Computed values

Crystal, Symmetry, Case, Functional, Remark, Result
Hf3Al3C5, P63/mmc, r2SCAN structure, PBEsol + Boltzmann transport with a constant mean free path, not checked against measurements, "transverse orbital magnetoresistance ratio averaged over three axes for field times mean free path of 100 T nm 0.76 %; transverse orbital magnetoresistance ratio averaged over three axes for field times mean free path of 1000 T nm 46 %; orbital Δρ/ρ (B ∥ I, three-axis average, Bℓ = 100 T nm) 0.020 %; orbital Δρ/ρ (B ∥ I, three-axis average, Bℓ = 1000 T nm) 0.64 %"
"silicon (100) surface, 2×1 dimer reconstruction, with one chlorine atom on each dimer atom", -, "AsH3 adsorbed, 1.18 nm² cell, gas at 10 Pa", transition-state theory on HSE06-D3(BJ)//r2SCAN+rVV10, not checked against measurements, "log10 of the equilibrium site occupancy (fraction of sites) by the intact molecule at 250 °C, neglecting reactions -8.5"
aqueous acid attack by H3O⁺ on cluster-modeled GaAs (Ga(OH)2(H2O)-AsH2) with hydrolytic Ga-As bond rupture, -, "3 further explicit waters, etchant at 1 mol/L, hydrolysis", ωB97M-V/SMD//B3LYP-D4, "this method missed its lab check; the change with temperature is unreliable; the metal has fewer neighbors than in many solids, so may react far more easily than its film; the metal may hold too few waters; ωB97M-V's barriers on metals are below measured ones", Δ‡G at 80 °C (greatest increase from the reactants or any preceding local minimum) 74.6 kJ mol⁻¹; log10(k_Eyring/s⁻¹) per bond at 80 °C with 1 mol/L etchant 1.8; Δ‡G at 160 °C (greatest increase from the reactants or any preceding local minimum) 92.3 kJ mol⁻¹; log10(k_Eyring/s⁻¹) per bond at 160 °C with 1 mol/L etchant 1.8
gas-phase DEA reaction LaBr2(NH2) + e⁻ → LaBr(NH2)⁻ + Br, -, -, B2GP-PLYP-D3(BJ)//ωB97X-D3(BJ), not checked against measurements, reaction threshold energy from thermochemistry at 0 K 3.76 eV
wurtzite AlN co-doped with Ca (8.33% of cation sites) and Ge (8.33% of cation sites), -, "stress-free, one quasi-random Al40Ca4Ge4N48 cell, single domain", r2SCAN, the same calculation in r2SCAN+rVV10 missed its lab check, "piezoelectric strain constant d33 5.7 pm/V; piezoelectric strain constant d31 -2.4 pm/V; piezoelectric strain constant d15 -3.4 pm/V; substrate-clamped piezoelectric response d33,f along c 4.18 pm/V"
a-HfO2 slab with 6.7 surface OH per nm², -, "reaction [C2H5O]* + HfCp(NMe2)3 → NMe2* + [C2H5O]Hf(C5H5)(NMe2)2 (HfCp(NMe2)3 = (cyclopentadienyl)tris(dimethylamido)hafnium) at a full inhibitor layer of ethanol (bound by EtOH + OH* → C2H5O* + H2O; 5.9 per nm²), less one molecule per cell,, 1.19 nm² cell", HSE06-D3(BJ)//r2SCAN+rVV10, "not checked against measurements; a higher saddle may lie on the way; from a constrained structure, not a true saddle; one patch of a glass that a learned potential made; the constraint may raise the top", ΔE_TS (vs. separated reactants) 2.00 eV; activation energy E_a referenced to the adsorbed state 3.01 eV
substitutional Bi on the S site in freestanding 1T-SnS2 monolayer, -, -, dielectric-dependent range-separated hybrid r2SCAN, such values missed their lab check, (1+/0) level relative to the valence band maximum 2.02 eV; (1+/0) level's depth below the conduction band minimum 1.57 eV; vacuum-referenced (+1/0) charge transition level -6.01 eV; (0/1-) level relative to the valence band maximum 2.22 eV; (0/1-) level's depth below the conduction band minimum 1.36 eV; vacuum-referenced (0/-1) charge transition level -5.80 eV
reaction Hf(NH3)CpCl2* → Hf(NH3)CpCl* + Cl* on Hf/N-terminated HfN(100), -, -, RPBE//rev-vdW-DF2, the program warned about an electronic state, activation energy (E_a) relative to the adsorbed reactant state 0.36 eV
the reactant complex of the gas-phase ligand exchange Al(CH3)2Cl + AlI3 → Al(CH3)ClI + Al(CH3)I2, -, singlet, r2SCAN-D4//ωB97X-D3(BJ), not checked against measurements, H − H(separated reactants) at 298 K -114.4 kJ mol⁻¹
aluminum nitride, "P6_3mc, no. 186", "cleavage fracture on a (10-10) plane decorated with Sc_Al substitutional defects, wurtzite structure, 1.62 Sc per nm² or 1 per 4 primitive cells of the plane, neutral cell, cut between atomic planes 1.79 Å apart, with Al and N outermost on both sides", PBEsol on rescaled r2SCAN geometries, not checked against measurements; may depend on the slab's thickness, "relaxed ΔW_sep per Sc atom (bulk-to-surface E_seg, negative if embrittling) -1.10 eV; relative change in relaxed W_sep vs. the pure crystal -6.0 %; ideal work of separation to form two relaxed surfaces 4.41 J m-2"
amorphous indium gallium zinc oxide with an atomic ratio of In:Ga:Zn = 2:3:1, -, "O atom (bonded to 3 Ga and 1 Zn; 2.66 Å from the defect) at interstitial H (charge -1; as H on metal; nearest metals Zn at 1.6 Å, Ga at 2.6 Å, Ga at 2.7 Å, Ga at 3.1 Å and Ga at 3.1 Å)", LAK on r2SCAN geometries, such values missed their lab check; a learned potential made the glass; usually not the lowest form at this charge, C_Q(¹⁷O) -3.14 MHz
tungsten, "Im-3m, no. 229", "in biaxial tension in (111), equal strains in the plane, free along its normal", r2SCAN, -, through-thickness strain at 0.8% equibiaxial strain -0.6 %; through-thickness strain at 2% equibiaxial strain -1.5 %; through-thickness strain at 4% equibiaxial strain -2.7 %; through-thickness strain at 6% equibiaxial strain -3.7 %; through-thickness strain at 8% equibiaxial strain -4.5 %; through-thickness strain at 10% equibiaxial strain -5.2 %
"F atom transfer from adsorbed SiF2CH3 to the Si-terminated NiSi2(111) surface, leaving SiFCH3*", -, -, RPBE//rev-vdW-DF2, not checked against measurements, ΔE_rxn (species adsorbed separately) 0.33 eV
gaseous AlMe2(OH), -, name: hydroxodimethylaluminium, ωB97X-D3(BJ), -, distance between the central Al atom and a coordinating C atom 1.946 angstrom; R_Al–O 1.709 angstrom; θ(C–Al–C) 124 deg; θ_min(C–Al–O) 116 deg; largest C–Al–O bond angle 120 deg
HfO2 on Si(001), -, "Si atom (bonded to 1 H at 1.49 Å, 1 O at 1.64 Å and 2 Si at 2.32 to 2.33 Å; 0.6 Å into the Si from the interface) in a stack", HSE06 ΔSCF, atoms' shifts narrowly missed their lab check; one small model of the interface; the frozen core made Si's shifts 12% too large in test molecules, Si 2p core-level shift with respect to the mean binding energy in the silicon interior 0.86 eV
Bi-doped 3C-SiC (F-43m) with 3.7% of the C sites substituted (1.8×10²¹ cm⁻³), -, "periodic array of neutral dopants, at the undoped r2SCAN lattice, no spin-orbit coupling", TASK on r2SCAN geometries, not checked against measurements, "dopant scattering strength for electrons 0.89 eV from the band edge at scattering vector 0.96 Å⁻¹, as rms matrix element times cell volume 170 eV Å³"